First-principles data

Compound & Space group & Functional & Result \\
\hline
Ni2BeGa intermetallic & Fm-3m & r2SCAN meta-GGA & transport spin polarisation P_t (negative for minority spin) 0.0 %; lowest intraband plasma frequency over all polarization directions 7.17 eV; largest principal plasma frequency 7.17 eV; resistivity–mean free path product 6.4 10⁻¹⁶ Ω m²; best-axis resistivity scaling figure of merit ρ_0 × λ 6.4 10⁻¹⁶ Ω m²; ρλ along the worst axis 6.4 10⁻¹⁶ Ω m² \\
GeIn4O4 & I-4 & r2SCAN meta-GGA & theoretical E_g 0.69 eV \\